DFT results

Task: estimate the LAK result for hexagonal Ni2PdSn (space group #194).
Answer: formation energy from the elements 0.00 eV atom⁻¹